Task: estimate the HSE06 result for oxygen vacancy near the a-SiO<sub>2</sub>/a-InGaZnO<sub>4</sub> interface (2.2 Å into the amorphous InGaZnO4 from interface 2) (remark: one site in one model; one charge is only metastable; the glass itself may hold the carrier; the defect moves or rebonds away from this site; an unsure charge correction; a lower structure may be missing; this method missed its lab check).
Answer: transition level above valence band of amorphous InGaZnO4 (+2/+1) 3.43 eV and transition level above valence band of amorphous InGaZnO4 (+2/0) 2.77 eV